crystal & system & method & remark & result \\
\hline
clean Re(0001) & ordered monolayer of the thiol C8H18S (R-SH → RS* + ½ H2, R = octyl) & r2SCAN+rVV10 on rev-vdW-DF2 geometries & not checked against measurements; a small difference, which magnifies errors & incremental reaction energy per added molecule (3.81 → 4.36 nm⁻², negative if exothermic) -2.1 eV; incremental reaction energy per added molecule (4.36 → 5.08 nm⁻², negative if exothermic) -1.6 eV \\
clean rutile SnO2(110) & ordered monolayer of the carboxylic acid C5H10O2 (R-COOH → RCOO* + H*, R = butyl, H* on a surface anion) & BEEF-vdW on rev-vdW-DF2 geometries & not checked against measurements; sensitive to the slab's thickness; a small difference, which magnifies errors & incremental reaction energy per added molecule (2.33 → 3.11 nm⁻², negative if exothermic) -1.6 eV \\
clean Pt(111) & ordered monolayer of the carboxylic acid C13H10O2 (R-COOH → RCOO* + ½ H2, R = biphenyl-4-yl) & BEEF-vdW on rev-vdW-DF2 geometries & not checked against measurements; a small difference, which magnifies errors & incremental reaction energy per added molecule (3.75 → 4.28 nm⁻², negative if exothermic) -0.5 eV; incremental reaction energy per added molecule (4.28 → 5.00 nm⁻², negative if exothermic) 0.8 eV \\
clean Cu(100) & ordered monolayer of the alcohol C8H18O (R-OH → RO* + ½ H2, R = octyl) & BEEF-vdW on rev-vdW-DF2 geometries & not checked against measurements; a small difference, which magnifies errors & incremental reaction energy per added molecule (3.94 → 4.51 nm⁻², negative if exothermic) -0.5 eV; incremental reaction energy per added molecule (4.51 → 5.26 nm⁻², negative if exothermic) 0.6 eV \\
clean AlN(10-10) & ordered monolayer of the phosphonic acid C4H11O3P (R-PO(OH)2 → RPO3H* + H*, R = butyl, H* on a surface anion) & optB88-vdW on rev-vdW-DF2 geometries & not checked against measurements; a small difference, which magnifies errors; at one density or more, protons moved, so the layer isn't quite the equation's product; at one density or more, the molecules pull a cation off the surface, and may etch it & incremental reaction energy per added molecule (3.24 → 4.32 nm⁻², negative if exothermic) -3.6 eV \\
clean Rh(111) & ordered monolayer of the phosphonic acid C12H24F3O3P (R-PO(OH)2 → RPO3H* + ½ H2, R = 12,12,12-trifluorododecyl) & optB88-vdW on rev-vdW-DF2 geometries & not checked against measurements; a small difference, which magnifies errors & incremental reaction energy per added molecule (3.22 → 4.02 nm⁻², negative if exothermic) -3.2 eV; incremental reaction energy per added molecule (4.02 → 4.60 nm⁻², negative if exothermic) -2.5 eV \\
bare Ni(111) & ordered monolayer of the carboxylic acid C13H23F3O2 (R-COOH → RCOO* + ½ H2, R = 12,12,12-trifluorododecyl) & r2SCAN+rVV10 on rev-vdW-DF2 geometries & not checked against measurements; a small difference, which magnifies errors & incremental reaction energy per added molecule (3.21 → 3.85 nm⁻², negative if exothermic) -2.4 eV; incremental reaction energy per added molecule (3.85 → 4.81 nm⁻², negative if exothermic) -2.0 eV \\
bare tetragonal SrTiO3(001), TiO2-ended & ordered monolayer of the alcohol C12H26O (R-OH → RO* + H*, R = dodecyl, H* on a surface anion) & optB88-vdW on rev-vdW-DF2 geometries & not checked against measurements; a small difference, which magnifies errors; at one density or more, protons moved, so the layer isn't quite the equation's product & incremental reaction energy per added molecule (3.30 → 4.95 nm⁻², negative if exothermic) -2.5 eV \\
clean GaN(10-10) & ordered monolayer of the thiol C12H23F3S (R-SH → RS* + H*, R = 12,12,12-trifluorododecyl, H* on a surface anion) & BEEF-vdW on rev-vdW-DF2 geometries & not checked against measurements; a small difference, which magnifies errors & incremental reaction energy per added molecule (2.43 → 3.04 nm⁻², negative if exothermic) -3.2 eV; incremental reaction energy per added molecule (3.04 → 4.06 nm⁻², negative if exothermic) -3.0 eV \\
clean Au(111) & ordered monolayer of the phosphonic acid C11H25O4P (R-PO(OH)2 → RPO3H* + ½ H2, R = 11-hydroxyundecyl) & rev-vdW-DF2 & not checked against measurements; without the herringbone reconstruction; a small difference, which magnifies errors & incremental reaction energy per added molecule (3.43 → 3.92 nm⁻², negative if exothermic) -1.3 eV; incremental reaction energy per added molecule (3.92 → 4.58 nm⁻², negative if exothermic) -1.9 eV \\
bare Ir(111) & ordered monolayer of the alcohol C18H38O (R-OH → RO* + ½ H2, R = octadecyl) & BEEF-vdW on rev-vdW-DF2 geometries & not checked against measurements; a thicker slab probably binds a little more strongly; a small difference, which magnifies errors & incremental reaction energy per added molecule (3.93 → 4.49 nm⁻², negative if exothermic) -0.3 eV; incremental reaction energy per added molecule (4.49 → 5.24 nm⁻², negative if exothermic) -3.1 eV \\
uncoated wurtzite-phase ZnO (10-10) & ordered monolayer of the carboxylic acid C12H25NO2 (R-COOH → RCOO* + H*, R = 11-aminoundecyl, H* on a surface anion) & BEEF-vdW on rev-vdW-DF2 geometries & not checked against measurements; a small difference, which magnifies errors & incremental reaction energy per added molecule (2.98 → 3.98 nm⁻², negative if exothermic) -1.0 eV; incremental reaction energy per added molecule (3.98 → 4.47 nm⁻², negative if exothermic) -4.1 eV \\